Computed values

## HCl on defective single-layer MoS₂ (unsupported), with 1 in 16 S sites of the top S layer vacant, coverage 0.72 × 10¹⁴ cm⁻², molecular state
r2SCAN+rVV10 results
remark: not checked against measurements
E_ads (negative for stable adsorption): -0.24 eV

## the gas-phase dissociative ionization e⁻ + CHCl2Br → CHClBr⁺ + Cl + 2 e⁻
PBE0-D3(BJ)//ωB97X-D3(BJ) results
Eth (thermochemical, 0 K): 11.31 eV

## a-Si₃N₄ with an areal density of 4.3 per nm² for NH₂ and 4.3 per nm² for NH, MoF6 adsorbed, surface cell area 1.16 nm²
transition-state theory on r2SCAN+rVV10 results
remark: not checked against measurements; one patch of a glass that a learned potential made; the slab has a lower form
Arrhenius activation energy of molecular desorption at 250 °C: 1.09 eV
log10(ν_des / s⁻¹) for desorption of the intact molecule at 250 °C: 17.6
log10 of the molecular desorption rate constant in s⁻¹ at 150 °C: 4.5
log10 of the molecular desorption rate constant in s⁻¹ at 250 °C: 7.0
log10 of the molecular desorption rate constant in s⁻¹ at 350 °C: 8.7
log10 of the molecular desorption rate constant in s⁻¹ at 450 °C: 9.9

## O-covered Mo(110) (0.50 ML, threefold sites, 2×1), C atom (bonded to 3 H and Si; one of 3 alike) of intact adsorbed SiMe3Cl, adsorbate coverage of 0.89 per nm²
r2SCAN ΔSCF on r2SCAN+rVV10 geometries results
remark: not checked against measurements; at best metastable, as a reacted form is lower
initial-state part of the C 1s shift (relative to C bonded to 3 H and Si in gaseous SiMe3Cl, after adding the adsorbate-free surface's work function): 1.08 eV

## amorphous In-Ga-Zn-O (In:Ga:Zn = 1:2:1), O atom (neighbours Ga at 1.86 Å (which has 4 O), Zn at 1.99 Å (4 O), In at 2.24 Å (5 O)), pristine, quenched model 3, 1 eV broadening, energies calibrated against the measured ZnO peak
r2SCAN with half a core hole results
remark: not checked against measurements; a learned potential made the glass
peak absorption cross section at the oxygen K edge (1st peak out of 3): 1.28 Mb
O K-edge absorption cross section at the 2nd of 3 peaks: 1.02 Mb
oxygen K-edge X-ray absorption cross section at peak 3 of 3: 0.37 Mb

## amorphous In-Ga-Zn-O (In:Ga:Zn = 5:1:6), O atom (neighbours Ga at 1.82 Å (which has 3 O), Zn at 1.94 Å (4 O), Zn at 1.96 Å (4 O); 3.13 Å from the defect) at an O vacancy holding one H (charge 0; as H on metal; the missing O was bonded to 3 In and 1 Ga; nearest metals In at 2.2 Å, Ga at 2.5 Å, In at 2.7 Å, In at 2.9 Å and Zn at 3.4 Å)
r2SCAN meta-GGA results
remark: not checked against measurements; a learned potential made the glass; it may ionize in a larger cell; this form is never the stable one in HSE06
¹⁷O a_iso: -64.7 MHz
¹⁷O HFC tensor principal value of least magnitude: -51.4 MHz
intermediate-magnitude principal component of the oxygen-17 hyperfine interaction: -52.2 MHz
largest-magnitude ¹⁷O A-tensor principal component: -90.6 MHz

## F-substituted rutile TiO₂ (16-f.u. supercell, 4 F_O, 1 titanium vacancy), energetically most favorable arrangement found, no external stress, P1 space group, axes of the rutile parent cell with a ≤ b, single-domain fixed-cell response at 0 K
GGA-PBEsol results
remark: the same calculation in r2SCAN+rVV10 missed its lab check; the cell is polar, so this may be a frozen ferroelectric's response; undoped rutile TiO2 comes out much too soft
minimum principal static relative permittivity: 202
intermediate principal static dielectric constant: 274
largest principal static dielectric constant: 384

## amorphous SiO₂ film with TiN(001) top and bottom electrodes and 1.7 × 10¹⁴ cm⁻² of extra oxygen, O atom (bonded to 2 Si at 1.62 to 1.71 Å with an angle of 96°; 2.6 Å from the defect's centre; 3.8 Å into the amorphous SiO2 from the electrode's outer plane) at interstitial O (2.0 Å into the amorphous SiO2 from the electrode's outer plane) in a stack
r2SCAN meta-GGA results
remark: one small model of the interface
Bader charge on O in the ground state: -1.65 e
increase in electron population on the core-hole atom from states within about 1 eV of the Fermi energy: 0.00

## clean Rh(111) surface, O atom (bonded to C, and to Rh of the surface; accepting an H bond from O) of intact adsorbed hexafluoroacetylacetone (enol), adsorbate coverage of 1.01 per nm²
r2SCAN ΔSCF on r2SCAN+rVV10 geometries results
remark: not checked against measurements
core-level O 1s binding-energy shift (relative to O bonded to C in gaseous Hhfac, after adding the adsorbate-free surface's work function): -3.40 eV
initial-state part of the O 1s shift (relative to O bonded to C in gaseous Hhfac, after adding the adsorbate-free surface's work function): -0.25 eV
final-state (screening) part of the O 1s shift (relative to O bonded to C in gaseous Hhfac, after adding the adsorbate-free surface's work function): -3.15 eV

## aqueous equilibrium [Hf(OH)4(H2O)2] + NO3⁻ + H⁺ ⇌ [Hf(NO3)(OH)3(H2O)3], ligand, in any protonation state: nitrate
PBE0-D3(BJ)/SMD//B3LYP-D4 with 12 explicit outer waters results
remark: not checked against measurements, and ωB97M-V/SMD's mean absolute error on binding constants is 1.8 log units
log K at 25 °C: 1.8

## oxygen vacancy near the a-ZrO₂/a-Al₂O₃ interface, 0.1 Å into the amorphous Al2O3 from interface 1, total charge 0, reaction: the O vacancy + H2 → 2 H on its cations
RPBE results
remark: one path at one site in one model; the start was held apart, and is no minimum; the H2 is bound to the site; a doubtful saddle; no saddle lies above both ends; not checked against measurements
barrier for the forward reaction: 0.00 eV

## the gas-phase dissociative ionization e⁻ + PHEt → PH⁺ + C2H5 + 2 e⁻
r2SCAN-D4//ωB97X-D3(BJ) results
remark: not checked against measurements
Eth (thermochemical, 0 K): 12.97 eV

## hydroxylated monoclinic HfO₂ (-111) facet with 2.3 terminal OH and 2.3 μ-OH groups per nm², surface Hf atom (bonded to 6 O, and to O of the adsorbate; 1.6 Å below the adsorbate-free surface's top heavy atom) beside the adsorbed product of the step O-Hf(NEtMe)3* + H2O → O-Hf(NEtMe)2(OH)* + HNEtMe (earlier: Hf(NEtMe)4 binds at O-H and loses NEtMe as HNEtMe), adsorbate coverage of 0.76 per nm²
r2SCAN ΔSCF on r2SCAN+rVV10 geometries results
remark: its lab check passed, but had no case like this; the product may have lower forms; less sure for a transition metal in a compound
binding energy offset of the hafnium 4f7/2 photoemission peak from the substrate's own peak: 0.15 eV
initial-state term of ΔEB(Hf 4f7/2) relative to the substrate line: 0.02 eV
Hf 4f7/2 XPS shift due to final-state effects, measured from the substrate's own peak: 0.13 eV

## bare wurtzite ZnO(10-10), ordered monolayer of the phosphonic acid C4H11O3P (R-PO(OH)2 → RPO3H* + H*, R = butyl, H* on a surface anion), 2.39 molecules per square nanometre, with 2 in the computational cell
rev-vdW-DF2 results
remark: this kind of calculation missed its lab check; protons moved, so the layer isn't quite the equation's product
height of the monolayer's topmost atom above that of the uncoated surface, excluding hydrogen atoms: 5.7 Å

## ionizing collision of an electron with a free PbOF₂ molecule producing PbOF + F⁺ + 2e
ωB97M-V//ωB97X-D3(BJ) results
remark: not checked against measurements
Eth (thermochemical, 0 K): 19.59 eV

## amorphous In-Ga-Zn-O (In:Ga:Zn = 1:3:2), O atom (bonded to 1 In and 2 Ga; 3.23 Å from the defect) at interstitial H (charge +1; as a hydroxyl; nearest metals Ga at 2.4 Å, Ga at 2.5 Å, Ga at 2.5 Å, Ga at 2.7 Å and In at 3.2 Å)
r2SCAN meta-GGA results
remark: such values missed their lab check; a learned potential made the glass
¹⁷O C_Q: 5.77 MHz
ηQ: 0.50

## cubic In₂O₃, N dopant on an O site, charge 0, spin 1/2, about C1 symmetry, nucleus: In with 1 N at 2.13 Å and 5 O at 2.17 to 2.25 Å, 2.13 Å from the atom with the most spin
HSE06 hybrid DFT results
remark: the isotropic part lacks core polarization
A(¹¹⁵In) principal value (smallest in magnitude): -192 MHz
indium-115 hyperfine tensor eigenvalue with the second-largest absolute value: -193 MHz
largest-magnitude principal component of the indium-115 hyperfine interaction: -198 MHz

## α-quartz SiO2 (P3221), F on O's site next to F on O's site, in its lowest form at each charge
HSE06 hybrid DFT results
remark: the pair may not be bound; its two charges lie on unlike sites or axes; it may have changed its form; not checked against measurements
(+2/0) charge transition level above the VBM at +2% biaxial strain in the (001) plane: 3.229 eV

## shorted parallel-plate capacitor made of (0001)-oriented WZ Al₀.₆₇Sc₀.₃₃N and (111)-oriented, titanium-terminated TiN electrodes, 8 cation planes thick, ordered alloy with zigzag chains of the rarer cation, rock-salt TiN strained to fit the film, abrupt single-domain model, with 1 N added for each outermost cation at its top interface, polarized toward the top interface
r2SCAN+rVV10 results
remark: not checked against measurements; the electrode is strained by up to 5.6%; includes any change in the interface's reconstruction
uncorrected N incorporation energy at the stoichiometric interface, referenced to N₂ at 0 K: -2.81 eV per N added

## a-Ga-Zn-O (cation ratio Ga:Zn = 1:5), Zn atom (with a share of the trapped electrons; neighbours O at 1.96 and 2.05 Å; nearest metal Zn at 2.41 Å; 4.02 Å from the defect) at interstitial H (charge -1; as a hydroxyl; nearest metals Zn at 2.4 Å, Zn at 2.4 Å, Zn at 2.6 Å, Zn at 2.6 Å and Zn at 2.7 Å)
r2SCAN meta-GGA results
remark: a learned potential made the glass; metals trap two of the electrons, and in HSE06 such forms are almost never as stable as charge +1; includes a lasting rearrangement of the glass
defect-induced increase in the s-electron population of the atom's sphere: 0.17

## bare Cu(111), reaction Ru(chd)(CO)3 → Ru(chd)(CO)2* + CO* (Ru(chd)(CO)3 = tricarbonyl(1,3-cyclohexadiene)ruthenium), 0.88 nm² cell, gas at 10 Pa
transition-state theory on r2SCAN+rVV10 results
remark: this method missed its lab check on sticking probabilities; a lower, reacted state exists; with estimated vibrations
Arrhenius parameter Ea for the rate constant from the adsorbed state at 250 °C: 0.11 eV
log₁₀ of the Arrhenius prefactor for the surface reaction starting from the adsorbed state, in s⁻¹, at 250 °C: 12.9
base-10 logarithm of the unimolecular rate constant from the adsorbed state in s⁻¹ at 250 °C: 11.8
log10 of the rate constant of the reverse reaction in s⁻¹ at 250 °C: 3.9
log10 of the gross forward rate per site in s⁻¹ at 250 °C, not corrected for the reverse reaction: 4.2

## reaction of adsorbed Ta(CH₃CH(CH₂)CH₃)Cl₄ with adsorbed H to give adsorbed TaCl₄ and CH₃CH(CH₃)CH₃ on Al-terminated Al₃Ta(110)
rev-vdW-DF2 results
Ta-C separation at the saddle point for the dissociating bond: 2.48 Å
d(C–H) at the transition state for the incipient bond: 1.44 Å
imaginary frequency of the transition state (magnitude, rigid slab): 787 cm⁻¹
Q_ads^TS (Bader, net): -1.92 e
ΔE_ZPE‡ for the forward reaction: 0.00 eV

## gas-phase ion-pair formation e⁻ + BMe(OH2) → B(OH2)⁻ (as loosely held pieces) + CH3⁺ + e⁻
ωB97M-V//ωB97X-D3(BJ) results
remark: not checked against measurements
Eth (thermochemical, 0 K): 7.98 eV

## polar orthorhombic (Pca21) ZrO2 with La on 6.25% of the cation sites and compensating vacancies on 1.56% of the O sites, (111) film at -3% biaxial strain, one quasi-random Zr30La2O63 cell
r2SCAN+rVV10 results
density: 6.201 g/cm^3
ω_eff of the polar phonons: 276 cm⁻¹